First-principles data

- O vacancy plus H close to the interface between orthorhombic-phase Hf0.5Zr0.5O2(100) and amorphous SiO2, in o-Hf0.5Zr0.5O2, 1.8 Å away from interface 2: HISS (remark: one site in one model; shallow levels aren't counted; the passivant doesn't stay bonded at the defect; its depth differs with its charge) preferred charge state with E_F at the top of the valence band of orthorhombic Hf0.5Zr0.5O2 3 e, favored charge state at E_F = E_C of orthorhombic Hf0.5Zr0.5O2 -1 e